Compound	Space group	Method	Result
C12H18CdN2O6	C2/c, monoclinic	r2SCAN+rVV10	H–O nearest-neighbor distance 1.01 angstrom; H–C nearest-neighbor distance 1.09 angstrom; C–O nearest-neighbor distance 1.25 angstrom; N–C nearest-neighbor distance 1.29 angstrom; Cd–O nearest-neighbor distance 2.21 angstrom
La3CoZn	C2/m, monoclinic	DFT-r2SCAN	real relative permittivity (n² − k²) at 633 nm -3.0; imaginary relative permittivity (2nk) at 633 nm 23
TlMnBr4	P-1, triclinic	r2SCAN+U+rVV10	occupied Br 4p band center relative to the valence band maximum -1.91 eV
Tl12O5Se	C2/m, monoclinic	r2SCAN+rVV10	Tl–O nearest-neighbor distance 2.52 angstrom; Tl–Se nearest-neighbor distance 2.93 angstrom
antiperovskite Co3GaN	-	DFT-r2SCAN	E_f -0.08 eV atom⁻¹
YAl3Cl12	P3112, trigonal	r2SCAN+rVV10	energy offset between the first and second valence bands 0.00 eV
PaNH2	Pmmn	DFT-r2SCAN	energy offset between the first and second valence bands 1.39 eV
Y8Sb3PTe4	R-3m, rhombohedral	r2SCAN+rVV10	absorption cross section per unit volume of a small sphere in water from 400 to 700 nm 12 μm²/μm³; absorption cross section per unit volume of a small sphere in water from 700 to 1350 nm 15 μm²/μm³